Simulation summary

## hydrogen-passivated Si0.5Ge0.5(100)-(2×1) surface with a single H on every dimer atom, inhibitor layer of (dimethylamino)trimethylsilane (bound by SiMe3(NMe2) + H* → SiC3H9* + C2H7N), cell footprint 1.22 nm²
rev-vdW-DF2//r2SCAN+rVV10 results
remark: r2SCAN+rVV10 missed its lab check on layers' densities and losses; this layer may not form
saturation coverage (until sites run out or further molecules gain over 0.5 eV less than the first): 2.4 molecules per nm²

## wurtzite Al0.75Sc0.25N with substitutional Hf (2.08% of cations) and substitutional C (2.08% of anions), 0 GPa, Al35Sc12HfCN47 quasirandom supercell, single configuration
LDA results
longitudinal sound speed along c at open circuit: 8.71 km/s

## gas-phase reaction GaMe2(nBu) → GaMe2 + nBu
a collision-limit estimate on ωB97M-V//PBE0-D3(BJ) results
remark: not checked against measurements
log10 of an upper bound on the high-pressure rate constant in s⁻¹ (200 °C): -13.2
log10 of an upper bound on the high-pressure rate constant in s⁻¹ (300 °C): -7.3
log10 of an upper bound on the high-pressure rate constant in s⁻¹ (400 °C): -3.3

## gas-phase reaction Pt(acnac)2 → Pt(acnac) + acnac, acnac: 4-methylamino-3-penten-2-onato
a collision-limit estimate on CCSD(T)//PBE0-D3(BJ) results
remark: not checked against measurements
log10 of an upper bound on the high-pressure rate constant in s⁻¹ (200 °C): -31.1
log10 of an upper bound on the high-pressure rate constant in s⁻¹ (300 °C): -21.8
log10 of an upper bound on the high-pressure rate constant in s⁻¹ (400 °C): -15.2

## aqueous reaction Si(OH)2(OSiH3)(CH=CH2) + H2O → Si(OH)3(CH=CH2) + SiH3(OH), 1 M undissociated species in pure water, implicit solvent only
PBE0-D3(BJ)/SMD//B3LYP-D4 results
remark: checked against only a few measurements
Gibbs energy of reaction at 25 °C: 5.9 kJ/mol

## gas-phase abstraction Si(CH3)3(N(CH3)2) + OH → Si(CH3)3(N(CH2)(CH3)) + H2O
ωB97M-V//ωB97X-D3(BJ) results
reaction enthalpy at 298 K: -112.5 kJ/mol
Gibbs energy of reaction at 100 °C and 1 bar: -118.3 kJ/mol
Gibbs energy of reaction at 200 °C and 1 bar: -120.1 kJ/mol
Gibbs energy of reaction at 300 °C and 1 bar: -121.9 kJ/mol
Gibbs energy of reaction at 400 °C and 1 bar: -123.8 kJ/mol

## Mg-doped monoclinic Hf0.5Zr0.5O2 (P21/c) with Mg on 3.12% of cation sites and charge-compensating vacancies on 1.56% of O sites, in-plane cell vectors of the polar phase's (001) plane scaled by -1% biaxial strain, own orientation of lowest energy, one special quasi-random Zr16Hf15MgO63 cell
PBEsol results
remark: not checked against measurements
energy relative to the polar Pca21 film: -44.1 meV per formula unit

## vapor-phase ligand metathesis of GeCl4 with AlI3 giving GeCl3I and AlClI2
CCSD(T)//ωB97X-D3(BJ) results
remark: not checked against measurements
reaction enthalpy at 298 K: -17.6 kJ/mol